Calculated properties

formula	system	theory	mean NN distance [Å]	geometric slab thickness excluding atomic radii [Å]	smallest interatomic separation [Å]
hexagonal close-packed nickel	(11-20) surface, 6.2-Å-thick slab	DFT (PBE)	2.395	4.765	2.383